With r²SCAN+rVV10, we obtain for Fm-3m SrF2(110) on Pnma LaInO3(100) an ideal work of separation (W_sep) of 0.963 J m-2, a smallest cross-interface atomic separation of 2.43 angstrom and an interface dipole potential step ΔV of -0.672 eV.
Calculations on F-43m GaP(100) on C2221 Y3TaO7(010), fit 2 with r²SCAN+rVV10 yield an ideal work of separation (W_sep) of 0.831 J m-2, a smallest cross-interface atomic separation of 1.84 angstrom and an interface dipole potential step ΔV of 0.418 eV.
Calculations on a cubic TiN (100)/cubic BaF2 (111) junction, coincidence cell 3 with r²SCAN+rVV10 (remark: this method failed a lab check: work of separation) yield an ideal work of separation (W_sep) of 0.548 J m-2.
Calculations on a rhombohedral InF3 (01-12)/hexagonal perovskite Ba5Nb4O15 (0001) junction with r²SCAN+rVV10 yield an ideal work of separation (W_sep) of 0.298 J m-2, a smallest cross-interface atomic separation of 2.78 angstrom and an interface dipole potential step ΔV of -0.133 eV.
With r²SCAN+rVV10, we obtain for Fm-3m NaI(100) on F-43m ZnTe(110) an ideal work of separation (W_sep) of 0.156 J m-2, a smallest cross-interface atomic separation of 3.03 angstrom and an interface dipole potential step ΔV of -0.520 eV.
Calculations on a monoclinic LuNbO4 (010)/tetragonal ZrO2 (001) junction with r²SCAN+rVV10 yield an ideal work of separation (W_sep) of 2.93 J m-2, a smallest cross-interface atomic separation of 2.28 angstrom and an interface dipole potential step ΔV of -0.0890 eV.
With r²SCAN+rVV10, we obtain for a fcc Pt (111)/fcc Ni (111) junction an ideal work of separation (W_sep) of 4.41 J m-2, a smallest cross-interface atomic separation of 2.39 angstrom and a contact potential across the interface of 0.812 eV.
With r²SCAN+rVV10, we obtain for a fluorite CaF2 (111)/monoclinic TiS3 (001) junction, coincidence cell 2 an ideal work of separation (W_sep) of 0.310 J m-2, a smallest cross-interface atomic separation of 3.09 angstrom and an interface dipole potential step ΔV of 0.126 eV.
Calculations on a cubic Fe (110)/trigonal CaO2H2 (0001) junction, coincidence cell 2 with r²SCAN+rVV10 (remark: this method failed a lab check: work of separation) yield an ideal work of separation (W_sep) of 0.531 J m-2.
Calculations on a rock-salt LiF (100)/monoclinic Al2O3 (100) junction with r²SCAN+rVV10 yield an ideal work of separation (W_sep) of 1.41 J m-2, a smallest cross-interface atomic separation of 1.97 angstrom and an interface dipole potential step ΔV of -1.40 eV.
With r²SCAN+rVV10, we obtain for I4/mcm TiSb2(110) on Pnma Fe3C(110) an ideal work of separation (W_sep) of 2.62 J m-2, a smallest cross-interface atomic separation of 2.10 angstrom and a contact potential across the interface of 0.209 eV.
Calculations on Fm-3m NaCl(100) on Fm-3m LiH(100), fit 2 with r²SCAN+rVV10 yield an ideal work of separation (W_sep) of 0.239 J m-2, a smallest cross-interface atomic separation of 2.45 angstrom and an interface dipole potential step ΔV of 0.104 eV.